First-principles data

## CoSi in P213, antisite mixing between the sublattices, long-range order 0.90, with 1 for full order and 0 for random, initialized ferromagnetically, frozen ions, averaged over crystal directions
LDA + Kubo-Greenwood on PBEsol geometries results
remark: not checked against measurements; unreliable and perhaps mostly an artifact, as the method gives even the perfect crystal a sizable resistivity; the host has few or slow carriers, so it may be off severalfold
ρ0↑ (↑ = spin parallel to the starting moments): 720 micro-ohm cm
spin-down residual resistivity (spin antiparallel to the initial moments): 620 micro-ohm cm

## AlCo in Pm-3m, randomly distributed Al vacancies, 11.8 per 100 lattice sites, i.e. 24% of the Al sublattice, ferromagnetic initialization, static lattice, directionally averaged
PBEsol + Kubo-Greenwood results
remark: not fully relaxed
ρ0↑ (↑ = spin parallel to the starting moments): 150 micro-ohm cm
spin-down residual resistivity (spin antiparallel to the initial moments): 220 micro-ohm cm